Hf4ZrCo5 (space group P4/mmm), (110) surface, 8.8 Å film
functional: MACE-MPA-0 (machine-learned potential)
E_surf: 1.60 J m-2